Calculated properties

Si(100)-(2×1), with one F on each dimer atom, etch step (*Si)2(*SiF)SnF + F2(g) → (*Si)(*SiF)SnF2 + *SiF (F2 breaking the Sn-Si back bond; Sn in place of the reacting Si atom), 1.18 nm² cell / r²SCAN+rVV10 (remark: its k-points omit Γ, so the gap may be too wide) / highest occupied level of the slab (before the step, relative to vacuum): -6.86 eV / lowest unoccupied level of the slab (before the step, relative to vacuum): -5.47 eV / highest occupied level of the slab (after the step, with any gaseous product gone, relative to vacuum): -7.17 eV / lowest unoccupied level of the slab (after the step, with any gaseous product gone, relative to vacuum): -5.57 eV